r2SCAN+rVV10 with HSE06 band edges run on Na2AuSb (space group Cmcm), Na interstitial (Na_i) finished: ε(+/0) − Ev = 0.66 eV, Ec − ε(+/0) = 0.01 eV
r2SCAN with HSE06 band edges run on Cu2InAlS4 (space group I-42m), Mg substituting for In (Mg_In) finished: ε(0/-) − Ev = 0.14 eV, Ec − ε(0/-) = 1.62 eV
HSE run on Cd5TeS4 (space group I-4m2), Cd vacancy (V_Cd), Wyckoff position 4e at (0, 0, 0.19) finished: ε(2+/0) − Ev = 0.09 eV, Ec − ε(2+/0) = 1.29 eV, ε(0/-) − Ev = 0.74 eV, Ec − ε(0/-) = 0.64 eV, ε(-/2-) − Ev = 1.09 eV, Ec − ε(-/2-) = 0.30 eV
HSE run on rutile (titanium dioxide), Si substituting for O (Si_O) finished: ε(4+/3+) − Ev = 3.15 eV, Ec − ε(4+/3+) = 0.25 eV
HSE run on HgCdO2 (space group C2/m), interstitial Hg (remark: further charges may be stable; The perfect crystal gains by a distortion that a defect or a carrier set off in another calculation, so it is probably unstable at 0 K, and these numbers are for the undistorted form) finished: ε(2+/0) − Ev = 1.38 eV, Ec − ε(2+/0) = 0.61 eV
HSE run on zircon-type ZrSiO4, F substituting for O adjacent to H in an interstitial position (F_O–H_i) finished: ε(2+/0) − Ev = 3.96 eV, Ec − ε(2+/0) = 2.49 eV, ε(0/-) − Ev = 6.00 eV, Ec − ε(0/-) = 0.45 eV, ε(-/2-) − Ev = 6.19 eV, Ec − ε(-/2-) = 0.27 eV
r2SCAN with HSE06 band edges run on CaAg2O4 (space group I4_1/a), O vacancy (V_O) finished: ε(2+/+) − Ev = 0.72 eV, Ec − ε(2+/+) = 1.76 eV, ε(+/0) − Ev = 1.29 eV, Ec − ε(+/0) = 1.19 eV, ε(0/-) − Ev = 2.28 eV, Ec − ε(0/-) = 0.20 eV
HSE run on kesterite Cu2ZnGeTe4, Cu vacancy (V_Cu), site 2a: 0 0 0 finished: ε(0/-) − Ev = 0.02 eV, Ec − ε(0/-) = 0.53 eV